In2Ga3As3S3 (space group #25); a fit to the RPA's screening (on r2SCAN's bands); reciprocal screening length 1.17 Å⁻¹
scheelite-type NaReO4; a fit to the RPA's screening (on r2SCAN's bands); reciprocal screening length 1.37 Å⁻¹
CdSi2O5 (space group #55); a fit to the RPA's screening (on r2SCAN's bands); reciprocal screening length 1.52 Å⁻¹
MgCd2Te3 (space group #44); a fit to the RPA's screening (on r2SCAN's bands); reciprocal screening length 1.11 Å⁻¹
Cd2TeSe (space group P-4m2); a fit to the RPA's screening (on r2SCAN's bands); reciprocal screening length 1.15 Å⁻¹
Mg4CdSe5 (space group #36); a fit to the RPA's screening (on r2SCAN's bands); reciprocal screening length 1.14 Å⁻¹
Cd2GeSe4 (space group #121); a fit to the RPA's screening (on r2SCAN's bands); reciprocal screening length 1.18 Å⁻¹
Ca4Al2Si2O11 (space group #9); a fit to the RPA's screening (on r2SCAN's bands); reciprocal screening length 1.47 Å⁻¹
YZrF7 (space group #4); a fit to the RPA's screening (on r2SCAN's bands); reciprocal screening length 1.38 Å⁻¹
LiNbO3-type ZnSnO3 (space group #161); a fit to the RPA's screening (on r2SCAN's bands); reciprocal screening length 1.46 Å⁻¹
SrInAlTe4 (space group #125); a fit to the RPA's screening (on r2SCAN's bands); reciprocal screening length 1.12 Å⁻¹
Li2PbMgO4 (space group #119); a fit to the RPA's screening (on r2SCAN's bands); reciprocal screening length 1.35 Å⁻¹